Calculated properties

At the rev-vdW-DF2 level, OCFO adsorbed on Ir(100) (remark: this method missed its lab check) shows an E_form using H2O, CH4, HF and H2 gases as references of 1.52 eV.